Calculated properties

When Sb-121 Mossbauer data on Cl3 I4 Sb3 Se1 in P3m1 is calculated with r²SCAN+rVV10, the δIS (Sb, rel. to InSb) is -8.93 mm/s, the e²qQ for Sb is 6.21 mm/s, the EFG Vzz (Sb) is -14.2 ×10²¹ V/m² and the η of the EFG at Sb is 0.10. When Cu1 Fe1 Pt6 in P4/mmm is calculated with r2SCAN, the magnetic moment at the Fe site is 3.55 Bohr magnetons. When Cr1 Nb2 O6 in P4_2/mnm is calculated with r²SCAN+U, the E above hull is 4 meV per atom and the calculated density is 5.52 g/cc. When Ag2 As1 In1 Se4 in P1 is calculated with r²SCAN+rVV10, the rate of change of the band gap with pressure is -115 meV/GPa, the theoretical dE_g/d ln V is 4.50 eV, the theoretical volume deformation potential of the minimum direct band gap is 3.19 eV and the incompressibility K is 39.2 GPa.